First-principles data

When PdW (Pmma) is calculated with PBEsol, the magnetic moment per atom is 0.00 μB/atom.

When Hf4B2Te (P63/mmc) is calculated with r2SCAN, the magnetic moment per atom is 0.00 μB/atom.

When Cu2Ba3LiSe3F3 (Pmmn) is calculated with HSE06, the magnetic moment per atom is 0.00 μB/atom.

We ran r2SCAN on AlKGe2P4 (I-4m2) and found that its magnetic moment per atom is 0.00 μB/atom.

When Ca3CdO4 (Pm-3m) is calculated with r2SCAN, the magnetic moment per atom is 0.00 μB/atom.

When AlZn4LiSi6S6 (Cmc2_1) is calculated with r2SCAN+rVV10, the magnetic moment per atom is 0.00 μB/atom.

When AuLa2 (Pnma) is calculated with PBEsol, the magnetic moment per atom is 0.00 μB/atom.

We ran HSE06 on SrSn3O4 (P-62c) and found that its magnetic moment per atom is 0.00 μB/atom.

When Ta4SbSe (Cmmm) is calculated with r2SCAN, the magnetic moment per atom is 0.00 μB/atom.

When AgF2 (Fmm2) is calculated with HSE06+D3, the magnetic moment per atom is 0.00 μB/atom.

When Ti2CO (R-3m) is calculated with r2SCAN, the magnetic moment per atom is 0.00 μB/atom.

When MnMg28CuO32 (P4/mmm) is calculated with r2SCAN+U (remark: the magnetic order is undecided), the magnetic moment per atom is 0.03 μB/atom.